{"formula": "oxidative addition reaction Ru(CH₂CHCHCH₂)(CO)₂ + H₂O → RuH(CH₂CHCHCH₂)(OH)(CO)₂ in the gas phase", "xc": "transition-state theory with Eckart tunneling on ωB97M-V//ωB97X-D3(BJ)", "remark": "this method missed its lab check on rates; part of the path wasn't followed, so the barrier may be higher; may be far slower at low pressure", "base-10 logarithm of the high-pressure-limit probability of reaction per collision at 100 °C": -18.0, "base-10 logarithm of the high-pressure-limit probability of reaction per collision at 200 °C": -15.2, "base-10 logarithm of the high-pressure-limit probability of reaction per collision at 300 °C": -13.4, "base-10 logarithm of the high-pressure-limit probability of reaction per collision at 400 °C": -12.0}
{"formula": "amorphous oxide with a metal composition of In:Ga:Zn = 2:1:2", "case": "O atom (bonded to 2 In, 1 Ga and 1 Zn; 2.62 Å from the defect) at interstitial H (charge -1; as H on metal; nearest metals Zn at 1.7 Å, Zn at 1.8 Å, In at 3.0 Å, Ga at 3.0 Å and In at 3.2 Å)", "xc": "r²SCAN", "remark": "not checked against measurements; a learned potential made the glass; usually not the lowest form at this charge; without the cell's charged background, about 0.2 eV higher per unit of positive charge; with the core hole its sign may differ", "initial-state ΔBE(O 1s) vs. the O mean in the defect-free film [eV]": 0.17, "initial-state O 1s core-level binding energy shift relative to the same atom in the defect-free structure [eV]": -0.32}
{"formula": "dissociation of adsorbed SiClF₃ into adsorbed SiF₃ and Cl on F-covered, Si-terminated tetragonal WSi₂(112) (9.6 F nm⁻²)", "case": "in-plane cell area 1.24 nm²", "xc": "rev-vdW-DF2", "remark": "not checked against measurements; the surface itself rearranges; the layer rearranges into a higher form than its reference, and a lower one may exist; an adsorbed state may be short-lived; may include a further rebuilding of the surface", "energy change of the surface reaction, each species adsorbed on its own [eV]": 0.35}
{"formula": "β-Si3N4(10-10) with 4.5 NH2 and 4.5 NH per nm²", "case": "etch step (*N)SiF3 + HF(g) + H2O(g) → *NH + H2O(g) + SiF4(g) (HF breaking the last Si-N back bond, with H2O as the proton's relay; once the site has reacted with 2 HF; the site also has a dative bond to *NH2), 1.32 nm² cell", "xc": "r²SCAN+rVV10", "remark": "this method missed its lab check on barriers", "forward barrier from the adsorbed state [eV]": 1.07, "transition-state energy relative to the separated reactants [eV]": -0.50, "backward activation energy Ea,b (adsorbed products as reference) [eV]": 1.50, "effective activation energy Ea,eff (largest rise from any state to any subsequent state, desorption included) [eV]": 1.60}
{"formula": "MoP (molybdenum phosphide)", "sg": "P6̄m2", "case": "Mn dissolved, chemical potentials bounded by the elemental phases or spontaneous vacancy formation, competing compounds not considered", "xc": "RPBE on r²SCAN geometries", "remark": "not checked against measurements", "equilibrium Ea for interstitial diffusion from the ground-state site, Mo-rich [eV]": 4.08, "equilibrium Ea for interstitial diffusion from the ground-state site, P-rich [eV]": 5.33}
{"formula": "N_O with added H near the a-HfO₂/a-In₂O₃ interface", "case": "z = 0.6 Å into amorphous In₂O₃, with z = 0 at interface 1", "xc": "HISS", "remark": "one site in one model; a metastable level in HSE06; the glass itself may hold the carrier; the passivant doesn't stay bonded at the defect; includes a wider rearrangement of the stack; the same calculation in HSE06 missed its lab check", "(+3/+2) charge transition level above the a-In₂O₃ VBM [eV]": 2.31}
{"formula": "reaction of HF with In(OH)₂(H₂O)–AsH₂ (model compound for InAs) that cleaves the In–As linkage in aqueous solution", "case": "1 M etchant, 4 more waters treated explicitly, bond from the metal to the incoming group forms first", "xc": "r²SCAN-D4/SMD//B3LYP-D4", "remark": "this method missed its lab check; includes the metal's uptake of water; the metal may hold too few waters", "reactant-complex free energy at 25 °C, referenced to the free reactants [kJ/mol]": -35.9, "Gibbs free energy at 25 °C of intermediate Int1 (after the metal binds a new ligand other than water, before bond cleavage) referenced to the infinitely separated reactants [kJ/mol]": -8.4, "Gibbs free energy change from the isolated reactants to the second transition state (involving 3 H transfers) at 25 °C [kJ/mol]": 42.8, "relative free energy of the bond-intact second intermediate bearing a new non-aqua ligand on the metal (25 °C, sum of isolated reactants set to zero) [kJ/mol]": 0.4, "free energy at 25 °C of the third activated complex (cleavage of the In-As bond) with the separated reactants taken as zero [kJ/mol]": 10.3, "relative free energy of the product complex (PC) at 25 °C, with the sum of the isolated reactants set to zero [kJ/mol]": 1.4}
{"formula": "[Ni(C₁₀H₁₃N₂O₈)]- in aqueous media", "case": "distorted octahedral, triplet, ligand bound by 2 amine N and 4 carboxyl O, protonated at carboxyl O; ligand, in any protonation state: ethylenediaminetetraacetate", "xc": "ωB97M-V/SMD//B3LYP-D4 with no outer waters", "E(HOMO) [eV]": -8.965, "lowest unoccupied MO energy (orbital may be spatially diffuse) [eV]": 0.881, "solvation energy ΔE_solv in implicit solvent [kJ/mol]": -378.4, "dipole moment about the center of mass [D]": 19.85}
{"formula": "sodium interstitial in amorphous Y₂O₃", "case": "charge +1, Fermi level at the gap centre, ⟨lowest-energy site⟩ averaged over the simulation cells", "xc": "r²SCAN+rVV10 on r²SCAN geometries", "remark": "not checked against measurements; a learned potential made the glass; the glass settled further in some cells", "heat of solution relative to bulk Na [eV]": -1.64}
{"formula": "ZB gallium(III) arsenide", "case": "carbon–sulfur complex (C_{As}–S_{As}), net charge 0 e", "xc": "r²SCAN", "remark": "such values missed their lab check; one k-point can split like atoms by about 0.3 eV", "mean initial-state As 3d binding energy shift of 2 atoms at 3.4 Å from the defect centre, relative to the pristine crystal [eV]": 0.00, "mean initial-state As 3d binding energy shift of 2 atoms at 4.4 Å from the defect centre, relative to the pristine crystal [eV]": -0.09, "mean initial-state As 3d binding energy shift of 2 atoms at 5.2 Å from the defect centre, relative to the pristine crystal [eV]": -0.11, "As 3d initial-state CLS (binding-energy scale, perfect-crystal reference) of one atom at a distance of 5.9 Å from the defect centre [eV]": -0.11}
{"formula": "layered hexagonal (held flat) AlN with Be on 12.5% of the cation sites and Zr on 12.5% of the cation sites", "case": "stress-free, one quasi-random Al36Be6Zr6N48 cell", "xc": "PBEsol", "remark": "not checked against measurements", "a [Å]": 3.318, "lattice constant c [Å]": 4.277}
{"formula": "SiO₂ on Si₀.₇₅Ge₀.₂₅(001) with the in-plane lattice parameter of the Si₀.₇₅Ge₀.₂₅ fixed to that of Si", "case": "Si dangling bond (backed by two Si and one Ge, a centre of the Pb family) with added S near the interface, 0.9 Å deep in Si₀.₇₅Ge₀.₂₅, measured from interface 1", "xc": "r²SCAN", "remark": "one site in one model; shallow levels aren't counted; a lower structure may be missing", "sole stable charge state within the Si₀.₇₅Ge₀.₂₅ band gap [e]": -1}
{"formula": "amorphous oxide with a metal composition of In:Ga:Zn = 1:4:1", "case": "O atom (neighbours Ga at 1.85 Å (which has 4 O), Ga at 1.87 Å (4 O), In at 2.28 Å (6 O); 2.49 Å from the defect) at an O vacancy (charge 0; the missing O was bonded to 2 Ga and 1 Zn; nearest metals Ga at 1.6 Å, Zn at 1.7 Å, Ga at 2.2 Å, Ga at 2.6 Å and In at 3.3 Å)", "xc": "r²SCAN ΔSCF", "remark": "not checked against measurements; a learned potential made the glass", "ΔBE(O 1s) relative to the O mean in the defect-free film [eV]": -0.13}
{"formula": "interstitial O near the interface of Al2O3 on GaN(0001)", "case": "5.1 Å into the amorphous Al2O3 from interface 2, the N face, (000-1), of GaN against Al2O3, bonded to 2 Al + 1 O at charge 0, bonded to 3 Al at charge -2", "xc": "TASK", "remark": "one site in one model; the defect moves or rebonds away from this site; its depth differs with its charge; the same calculation in HSE06 missed its lab check", "U_eff (q = -1) [eV]": -0.52}
{"formula": "amorphous oxide with a metal composition of In:Ga:Zn = 2:1:1", "case": "Ga atom (bonded to 4 O; 3.36 Å from the defect) at an O vacancy with one H 2.3 Å away (charge -1; as H on metal; the missing O was bonded to 1 In, 1 Ga and 1 Zn; the metals nearest to the vacant site are Ga at 1.6 Å, In at 1.8 Å, Zn at 2.6 Å, Zn at 2.9 Å and Ga at 3.4 Å)", "xc": "HSE06 on r²SCAN geometries", "remark": "such values missed their lab check; a learned potential made the glass; metals trap two of the electrons, and in HSE06 such forms are almost never as stable as charge +1", "⁷¹Ga C_Q [MHz]": 17.6}
{"formula": "Mo", "sg": "Im-3m", "case": "Cl-Cl pair (Cl on Mo's site), 108-site supercell, 4.46 Å apart, on lattice sites 4.46 Å apart, sharing no host neighbours", "xc": "PBEsol on rescaled r²SCAN geometries", "remark": "the same calculation in r2SCAN missed its lab check on indium's pairs in Cu and Ag; may not be converged with the k-mesh", "Eb (positive if bound) [eV]": 0.028}
{"formula": "bare rhodium (111) substrate", "case": "band of the Co-C stretch of C bonded to Co, O and three Rh (mixed with the symmetric Rh-C stretch of C bonded to Co, O and three Rh; the higher in wavenumber of 2 such; one mode per cell) at the reacting site after the step CoCp(CO)2 → Co(C5H5)(CO)* + CO*, in-plane cell area of 1.0 nm²", "xc": "PBEsol", "remark": "the product may have lower forms", "avg. bond length (stretching bonds) [Å]": 1.824}
{"formula": "loss of one F atom from adsorbed IrF₆ to the Ir(211) surface, leaving IrF₅* and F*, at a fluorine precoverage of 11.0 atoms per nm²", "case": "in-plane cell area 1.09 nm²", "xc": "harmonic transition-state theory on optB88-vdW//rev-vdW-DF2", "remark": "the same calculation in rev-vdW-DF2 missed its lab check on clean surfaces' barriers; the layer rearranges into a higher form than its reference, and a lower one may exist; the barrier may be too high, as the path starts above the reactants' lowest state; a lower path, on which other bonds change too, may exist; may be too fast, as any rise to the separated fragments isn't counted", "base-10 logarithm of the forward reaction rate constant in s⁻¹ at 200 °C": 2.5, "base-10 logarithm of the forward reaction rate constant in s⁻¹ at 300 °C": 4.3, "base-10 logarithm of the forward reaction rate constant in s⁻¹ at 400 °C": 5.6}
{"formula": "alpha-aluminium oxide", "sg": "R3̄c", "case": "platinum atom occupying an aluminum lattice site, charge -1, spin 1, about C3 symmetry, nucleus: Pt with 6 O at 2.09 to 2.22 Å, part of the defect and with the most spin", "xc": "DD-PBE0 on HSE06 geometries", "remark": "transition-metal guests' couplings missed their lab check; much of the isotropic part may be the PAW potential's error; the orbital term is left out, and may be large", "¹⁹⁵Pt isotropic hyperfine constant [MHz]": -1523}
{"formula": "an extra W atom in amorphous HfO2", "case": "charge +5, Fermi level at mid-gap, mean over cells' lowest sites", "xc": "r²SCAN+rVV10 on r²SCAN geometries", "remark": "not checked against measurements; a learned potential made the glass", "heat of solution relative to bulk W [eV]": 1.11, "E_sol (ref. free W atom) [eV]": -7.24}
{"formula": "amorphous gallium-zinc oxide (1:5 Ga:Zn)", "case": "O atom (bonded to 1 Ga and 2 Zn; to 1 Ga and 3 Zn without the defect; 3.16 Å from the defect) at an O vacancy holding one H (charge -1; as H on metal; the missing O was bonded to 2 Ga and 1 Zn; nearest metals Ga at 1.6 Å, Zn at 2.0 Å, Ga at 2.9 Å, Zn at 3.0 Å and Zn at 3.3 Å)", "xc": "r²SCAN", "remark": "not checked against measurements; a learned potential made the glass; metals trap two of the electrons, and in HSE06 such forms are almost never as stable as charge +1; without the cell's charged background, about 0.2 eV higher per unit of positive charge; with the core hole its sign may differ", "initial-state ΔBE(O 1s) vs. the O mean in the defect-free film [eV]": -0.57, "initial-state O 1s core-level binding energy shift relative to the same atom in the defect-free structure [eV]": -0.12}
{"formula": "monolayer In₂S₂Se in the α-In₂Se₃ structure with atomic sequence S–In–S–In–Se from bottom to top", "case": "relaxation started from the polar configuration with the tetrahedral metal site below the octahedral one", "xc": "r²SCAN+rVV10", "remark": "not checked against measurements; another form is lower than the polar one", "theoretical electronic band gap [eV]": 0.90}
{"formula": "cubic diamond (carbon)", "case": "substitutional titanium, zero net charge", "xc": "HSE06 (partly with r²SCAN force constants) + T-matrix", "remark": "not checked against measurements; from a small supercell, whose images affect the defect strongly", "lowest frequency of resonant phonon scattering, identified from phase shifts, sharp or broad [THz]": 7.6}
{"formula": "p(2×2) asymmetric-dimer phase of bare Ge(100)", "case": "band of the antisymmetric C-H stretch of CH3 bonded to C (7 modes per cell) at the reacting site after the step Hf(NEtMe)4 → Hf(NEtMe)3* + NEtMe*, in-plane cell area of 1.3 nm²", "xc": "PBEsol", "remark": "another conformer than in r2SCAN+rVV10; the product may have lower forms", "avg. bond length (stretching bonds) [Å]": 1.104}
{"formula": "ZB indium(III) phosphide", "case": "tantalum atom occupying an indium lattice site, ground-state structure at each charge state q", "xc": "HSE06", "change in charged-state formation energy at EF = VBM, q = +2, hydrostatic ΔV/V = -1.5% [meV]": 5, "change in charged-state formation energy at EF = VBM, q = +2, hydrostatic ΔV/V = +1.5% [meV]": -4, "ΔEf at -2% biaxial strain in the (001) plane, lowest-energy defect orientation, q = +2, EF = E_VBM [meV]": 139, "ΔEf at +2% biaxial strain in the (001) plane, lowest-energy defect orientation, q = +2, EF = E_VBM [meV]": 236, "E_form(ε = -1%) − E_form(ε = 0), uniaxial σ ∥ [110], q = +2, EF = EV, lowest-energy orientation [meV]": 102, "E_form(ε = +1%) − E_form(ε = 0), uniaxial σ ∥ [110], q = +2, EF = EV, lowest-energy orientation [meV]": 61}
{"formula": "4H-silicon carbide", "case": "boron–boron complex (B_{C}–B_{Si}), 4H polytype, charge 0, Cs symmetry, local vibrational mode: the highest of 2, mostly of atoms other than the defect's B and B, in a phonon gap", "xc": "HSE06 at r²SCAN's lattice", "remark": "its lab check passed, but had no case like this", "harmonic vibrational wavenumber [cm^-1]": 696}
{"formula": "amorphous SiO2 with 4.1 OH per nm²", "case": "band of the bend of CH bonded to two C and Hf (the 6th highest in wavenumber of 6 such; 3 modes per cell) at the reacting site after the step O-H* + (O)2Hf(C5H5)(NMe2)* → (O)3Hf(C5H5)* + HNMe2 (earlier: HfCp(NMe2)3 binds at O-H and loses NMe2 as HNMe2, then the grafted group loses NMe2 as HNMe2 to another O-H), 1.5 nm² cell", "xc": "rev-vdW-DF2", "remark": "such values missed their lab check in r2SCAN+rVV10; one small patch, and a learned potential made the glass; the product may have lower forms", "intensity-weighted harmonic frequency ΣI_iω_i/ΣI_i [cm^-1]": 809}
{"formula": "the aqueous equilibrium [Zr(OH)4(H2O)2] + C4H6O4 ⇌ [Zr(C4H4O4)(OH)2(H2O)2] + 2 H2O", "case": "ligand, in any protonation state: succinate", "xc": "LC-ωPBE-D3(BJ)/SMD//B3LYP-D4 with no outer waters", "remark": "not checked against measurements, and ωB97M-V/SMD's mean absolute error on binding constants is 9.3 log units", "base-10 logarithm of the equilibrium constant at 25 °C": 7.6}
{"formula": "polar orthorhombic (Pca21) HfO₂ with Sc on 12.5% of the cation sites and compensating vacancies on 3.12% of the O sites", "case": "Hf₂₈Sc₄O₆₂ SQS supercell, one configuration, matched to the polar phase's (001) plane at +2% biaxial strain, own lowest-energy orientation", "xc": "HSE06 on r²SCAN+rVV10 geometries", "remark": "not checked against measurements", "theoretical electronic band gap (counting any defect levels) [eV]": 5.45}
{"formula": "single In adatom on bare rutile TiO2(110)", "case": "adsorbed without reacting with the surface", "xc": "rev-vdW-DF2", "remark": "the same calculation in r2SCAN+rVV10 missed its lab check; depends on the slab's thickness", "adatom binding energy Eb, free-atom reference (positive = bound) [eV]": 2.68}
{"formula": "polar orthorhombic hafnium dioxide", "sg": "Pca2₁", "case": "titanium atom occupying a hafnium lattice site, charge +2, spin 1, about C1 symmetry, nucleus: Ti with 7 O at 1.91 to 2.25 Å, part of the defect, 2.25 Å from the atom with the most spin", "xc": "DD-PBE0 on HSE06 geometries", "remark": "a lower, rearranged state exists; the electron may be partly the host's own", "atomic spin population (Voronoi partitioning) [electrons]": -0.055}
{"formula": "NaCl (table salt)", "sg": "Fm3̄m", "case": "under uniaxial tension along [110], all other stress components relaxed", "xc": "r²SCAN", "lateral strain ε_lat parallel to [001] at 15% axial extension [%]": -2.3, "lateral strain ε_lat parallel to [001] at 17.5% axial extension [%]": -2.8, "lateral strain ε_lat parallel to [001] at 18.1% axial extension [%]": -2.9, "lateral strain ε_lat parallel to [001] at 18.8% axial extension [%]": -3.0, "lateral strain ε_lat parallel to [001] at 20% axial extension [%]": -3.3}